Calculated properties

formula & symmetry & system & theory & result \\
\hline
LiMg₇ & P6̄m2 & under biaxial strain of -0.5% in the (0001) plane & CHGNet 0.3.0 (machine-learned potential) & strain energy 0.181 meV/atom; average in-plane stress (tensile positive) -0.259 GPa \\
Si₂CN₄ & Aea2 & under biaxial strain of +1.2% in the (001) plane & PW91 & strain energy 3.914 meV/atom; average in-plane stress (tensile positive) 4.043 GPa \\
Pb2ZrTiO6 & Pmm2 & +1.2% biaxial strain in the (001) plane & PBE & strain energy 1.353 meV/atom; average in-plane stress (tensile positive) 1.363 GPa \\
MoAl₂ & P4/mmm & under biaxial strain of +1.5% in the (001) plane & EAM (force field) & strain energy 2.725 meV/atom; average in-plane stress (tensile positive) 1.306 GPa \\
ordered Hf₀.₂₅Zr₀.₅Ti₀.₂₅O₂ & Cmm2 & ε_biax = +2.4% in the (001) plane, all other strains zero & PBEsol & strain energy 18.22 meV/atom; average in-plane stress (tensile positive) 9.503 GPa \\
VFeC & P3m1 & uniaxially strained by -0.8% along [0001] & MACE-MPA-0 (machine-learned potential) & strain energy 0.325 meV/atom; tension-positive uniaxial stress -1.272 GPa \\
ordered Hf₀.₅Zr₀.₅O₂ & Cmmm & under biaxial strain of +0.5% in the (001) plane & SevenNet-l3i5 (machine-learned potential) & strain energy 0.654 meV/atom; average in-plane stress (tensile positive) 1.601 GPa \\
zinc-blende HgSe & F-43m & +2.4% biaxial strain in the (111) plane & LDA & strain energy 9.019 meV/atom; average in-plane stress (tensile positive) 2.135 GPa \\
Ag₅Ti₂F₁₃ & C2/m & under biaxial strain of +1.5% in the (001) plane & PET-MAD-S 1.6 (machine-learned potential) & strain energy 1.459 meV/atom; average in-plane stress (tensile positive) 1.140 GPa \\
In3AlO6 & R3 & +1.6% biaxial strain in the (0001) plane & SevenNet-l3i5 (machine-learned potential) & strain energy 6.490 meV/atom; average in-plane stress (tensile positive) 5.363 GPa \\
BN & P-6m2 & +1.5% uniaxial strain along [11-20] & rev-vdW-DF2 & strain energy 5.024 meV/atom; tension-positive uniaxial stress 12.25 GPa \\
trigonal Se & P3221 & -3.6% biaxial strain in the (10-10) plane, other dimensions held & PET-OMat-S+D3(BJ) (machine-learned potential) & strain energy 15.93 meV/atom; average in-plane stress (tensile positive) -2.984 GPa \\